DFT results

Al2PbGeO6 [C2/c, no. 15]; r2SCAN meta-GGA; r2SCAN gap without the coupling: 4.28 eV
PtNaRbP2 [Cmcm, no. 63]; r2SCAN meta-GGA; r2SCAN gap without the coupling: 0.61 eV
ordered MoTe1.5S0.5 [P3m1, no. 156]; r2SCAN meta-GGA; r2SCAN gap without the coupling: 0.27 eV
MoHf3Ca3N8 [R-3m, no. 166]; r2SCAN meta-GGA; r2SCAN gap without the coupling: 0.54 eV
GaAuBrCl3 [P1, no. 1]; r2SCAN meta-GGA; r2SCAN gap without the coupling: 2.84 eV
indium monochloride [Cmcm, no. 63]; r2SCAN meta-GGA; r2SCAN gap without the coupling: 1.17 eV
AgFr2Br5 [I4mm, no. 107]; r2SCAN meta-GGA; r2SCAN gap without the coupling: 0.58 eV
Rb2PBr5 [I4mm]; r2SCAN meta-GGA; r2SCAN gap without the coupling: 2.51 eV
KBiMgI6 [P312]; r2SCAN meta-GGA; r2SCAN gap without the coupling: 3.09 eV
AlIn2F9 [P321, no. 150]; r2SCAN meta-GGA; r2SCAN gap without the coupling: 5.54 eV
YSCl [Pmmn, no. 59]; r2SCAN meta-GGA; r2SCAN gap without the coupling: 3.28 eV
Pa3BiTl4O12 [Im-3m, no. 229]; r2SCAN meta-GGA; r2SCAN gap without the coupling: 1.19 eV
sodium indium double tungstate [P2/c, no. 13]; r2SCAN meta-GGA; r2SCAN gap without the coupling: 3.71 eV
CeTl2Cl6 [P21/c, no. 14]; r2SCAN meta-GGA; r2SCAN gap without the coupling: 1.40 eV
ordered Cs0.25Na0.75PaO3 [Im-3, no. 204]; r2SCAN meta-GGA; r2SCAN gap without the coupling: 3.43 eV
NaSbTeSe [R3m, no. 160]; r2SCAN meta-GGA; r2SCAN gap without the coupling: 1.10 eV
C4H6N2O [Fdd2, no. 43]; r2SCAN meta-GGA; r2SCAN gap without the coupling: 4.18 eV
CsAcSe2O8 [P-3, no. 147]; r2SCAN meta-GGA; r2SCAN gap without the coupling: 4.78 eV
C24H18N4O6PdS2 [P-1, no. 2]; r2SCAN meta-GGA; r2SCAN gap without the coupling: 3.25 eV
Nb2BaLiO6F [I-4m2, no. 119]; r2SCAN meta-GGA; r2SCAN gap without the coupling: 2.35 eV
SnMgSiO5 [C2/c, no. 15]; r2SCAN meta-GGA; r2SCAN gap without the coupling: 3.74 eV
PdLuLiSi [F-43m, no. 216]; r2SCAN meta-GGA; r2SCAN gap without the coupling: 0.59 eV
ordered Hf0.25Zr0.75O2 [I-42m, no. 121]; r2SCAN meta-GGA; r2SCAN gap without the coupling: 4.72 eV
Nb4Mg2K2O13 [C2/m, no. 12]; r2SCAN meta-GGA; r2SCAN gap without the coupling: 3.44 eV
MoCa2N3 [P-1, no. 2]; r2SCAN meta-GGA; r2SCAN gap without the coupling: 1.17 eV
BeLiH3 [P-1, no. 2]; r2SCAN meta-GGA; r2SCAN gap without the coupling: 5.40 eV
RbNaLi6Si2O8 [C2/m]; r2SCAN meta-GGA; r2SCAN gap without the coupling: 5.62 eV
C10H8O4 [C2/c]; r2SCAN meta-GGA; r2SCAN gap without the coupling: 4.58 eV
C15H9F5N2O [P-1, no. 2]; r2SCAN meta-GGA; r2SCAN gap without the coupling: 2.21 eV
C20H12AgN3O3 [P-1, no. 2]; r2SCAN meta-GGA; r2SCAN gap without the coupling: 2.15 eV
MgLi2H4 [Pbam, no. 55]; r2SCAN meta-GGA; r2SCAN gap without the coupling: 4.15 eV
NaCsSe [P4/nmm, no. 129]; r2SCAN meta-GGA; r2SCAN gap without the coupling: 2.80 eV